Calculated properties

1. Ir2 Pd1 Y3 (space group Cmmm): DFT (PBEsol) bulk modulus B0 128 GPa
2. (110) N2 Si1 surface (space group Pa-3), 6.3 Å film: HSE06 hybrid DFT surface formation energy 4.71 J m⁻²
3. KBH4 (space group P42/nmc), (100) surface, 11.6 Å film: DFT-LDA IP 6.58 eV
4. NbMoPt14 (space group P4/mmm), neutral N interstitial, 32-atom cell, from the pure elements: PET-OMAD-S (machine-learned potential) formation energy 2.28 eV
5. CdHg2Se3 (space group Cc), (010) surface, 19.5 Å film: DFT-LDA theoretical VBM–CBM gap 0.25 eV
6. (0001) hexagonal close-packed Ba surface, 7.1 Å film: MS-PBEl mean density of states in a window of roughly ±0.2 eV centred on EF 2.105 states/eV per atom
7. Pt2Pd4In (space group C2/m), (001) surface, 12.5 Å film: HSE06 hybrid DFT mean density of states in a window of roughly ±0.2 eV centred on EF 0.573 states/eV per atom
8. Ca6 O1 Sn2 (space group Fm-3m): SevenNet-l3i5+D3(BJ) (machine-learned potential) (remark: without LO-TO splitting) highest Γ-point phonon frequency 274 1/cm